Calculated properties

Within vdW-DF2, ZnCdO2 in P4/mmm (+3.6% uniaxial strain along [001], other dimensions held) is found to have a density of states within about 0.2 eV of the Fermi energy of 0.121 states/eV per atom, an E_strain of 7.283 meV per atom and a tension-positive uniaxial stress of 4.853 GPa. Within PET-MAD-S 1.6 (machine-learned potential), LaInSi2 in P-3m1, No. 164 is found to have a compression modulus of 64 GPa. HfSeTe in P3m1, No. 156 (+3% (0001) biaxial strain) was studied in r2SCAN+D3(BJ), where its cell volume per atom equals 29 A^3/atom. Within DFT (r2SCAN), ScGa2Al3 in P-4m2, No. 115 is found to have a cell volume per atom of 18 A^3/atom. PbCdSSe in P3m1, No. 156 was studied in PET-OMAD-S (machine-learned potential), where its ΔE_f equals -0.5 eV/atom. Within SCAN+rVV10, Al2C in P63/mmc, No. 194 is found to have a ΔE_f of -0.1 eV/atom. Within DD-RSH-CAM, YInGa2N4 in I-4, No. 82 (-2.4% (001) biaxial strain) is found to have a theoretical smallest valence-to-conduction band gap at the same k-point of 3.036 eV. Within BEEF-vdW, gallium tantalate (GaTaO4) in C2/m, No. 12 is found to have a cell volume per atom of 13 A^3/atom. Zr2Si2TeSe in P4mm (+2% biaxial strain in the (110) plane, other dimensions held) was studied in DFT (r2SCAN) (remark: without LO-TO splitting), where its ω_max(Γ) equals 334 1/cm. AuAlTe2 in R-3m, No. 166 was studied in MS-PBEl, where its directionally averaged hole effective mass (harmonic mean) equals 0.395 m_0. Cu2SnCl6 in R3 was studied in PET-OMAD-S+D3(BJ) (machine-learned potential), where its stiffness matrix element C44 equals 6.31 GPa and its VRH Poisson's ratio equals 0.291. Al4PAs2Sb in R3m was studied in DFT (PBEsol), where its directionally averaged hole effective mass (harmonic mean) equals 0.264 m_0, its Hill shear modulus equals 37.30 GPa, its modulus of elasticity (Hill average) equals 94.80 GPa, its stiffness matrix element C11 equals 125.2 GPa and its stiffness matrix element C12 equals 43.30 GPa. Within DFT (PBEsol), Hf4InSnN2 in P-6m2, No. 187 is found to have a lowest Γ-point phonon frequency excluding acoustic modes (imaginary reported as negative) of 51.64 1/cm, a phonon-limited basal-plane resistivity at 300 K of 17.13 micro-ohm cm, a phonon resistivity ρ_ph parallel to c at T = 300 K of 52.72 micro-ohm cm, an electron-phonon interaction constant lambda of 0.387 and an electronic mean free path at T = 300 K of 7.097 nm. NaBiW2O8 in I-4 was studied in WC, where its cell volume per atom equals 13 A^3/atom. Si5CGe4 in R3m, No. 160 was studied in hybrid DFT (HSE06), where its density of states within about 0.2 eV of the Fermi energy equals 0.034 states/eV per atom. Within DFT (PBEsol), Mg2Sb3As in C2, No. 5 is found to have a longitudinal wave speed c_L in a polycrystal of 3.257 km s⁻¹, a transverse sound velocity v_t of the polycrystalline aggregate of 1.688 km s⁻¹ and a Debye temperature (elastic) of 184.7 K. Ti4ZrN4 in I4/m, No. 87 was studied in DFT (r2SCAN), where its lowest Γ-point phonon frequency excluding acoustic modes (imaginary reported as negative) equals 185.0 1/cm. BaAgZn2 in Fm-3m, No. 225 (cell parameters taken from BaMgZn2) was studied in DFT (PBEsol), where its theoretical E_g equals 0.0 eV. Within DFT (PBEsol), BaIrAs2 in R-3m, No. 166 is found to have a resistivity ρ at 300 K of 32 micro-ohm cm. CaGe2Al2 in P4/nmm, No. 129 was studied in DFT (PBEsol), where its ΔE_f equals -0.3 eV/atom. SrAuZn2Ga in Imm2, No. 44 (cell parameters taken from SrCuZn2Ga) was studied in DFT (LDA), where its density of states within about 0.2 eV of the Fermi energy equals 0.441 states/eV per atom. GaB4As4Sb in I-4, No. 82 was studied in DFT (r2SCAN), where its relative permittivity ε_r (electronic contribution, averaged over directions) equals 10.60 and its n_∞ (orientational average) equals 3.256. Within r2SCAN+rVV10, Zn2Co2N in P4/mmm, No. 123 is found to have a theoretical E_g of 0.0 eV. Within DFT (r2SCAN), MoAlB4 in P6/mmm, No. 191 is found to have a cell volume per atom of 9 A^3/atom. Within SCAN, ScCu5 in F-43m, No. 216 is found to have a ΔE_f of -0.2 eV/atom. Within PET-OMAD-S (machine-learned potential), Mg3Hg3Se5Te in P3m1, No. 156 is found to have a cell volume per atom of 28 A^3/atom. post-perovskite calcium stannate (ε_[100] = -1%, uniaxial) was studied in GW (G0W0 from PBEsol), where its theoretical E_g equals 4.4 eV. Measurements on unstrained CaSnO3 (orthorhombic perovskite) find a band gap of 4.4 eV. triiron tetraselenide (Fe3Se4) in Fd-3m, No. 227 was studied in DFT (r2SCAN) (remark: not the ground state; doubtful), where its lowest Γ-point phonon frequency excluding acoustic modes (imaginary reported as negative) equals -201.8 1/cm. Within MACE-MPA-0 (machine-learned potential), Pb6S3Se2Te in P3m1, No. 156 is found to have a cell volume per atom of 37 A^3/atom. Within GFN1-xTB (tight binding), In4NPAs2 in P3m1, No. 156 is found to have a stiffness matrix element C44 of 4.62 GPa, a VRH Poisson's ratio of 0.408, an empirical Vickers hardness estimate of 1.678 GPa, a longitudinal wave speed c_L in a polycrystal of 3.607 km s⁻¹, a transverse sound velocity v_t of the polycrystalline aggregate of 1.419 km s⁻¹ and a Debye temperature (elastic) of 164.6 K. NaAgSe in F-43m, No. 216 was studied in PET-OMAD-S+D3(BJ) (machine-learned potential), where its longitudinal wave speed c_L in a polycrystal equals 3.736 km s⁻¹, its transverse sound velocity v_t of the polycrystalline aggregate equals 1.863 km s⁻¹ and its Debye temperature (elastic) equals 225.5 K. Within DFT (PBEsol), GaAl3Sb3As in Pm, No. 6 (remark: doubtful: the gap is so narrow that the bands may be inverted) is found to have a directionally averaged hole effective mass (harmonic mean) of 0.111 m_0.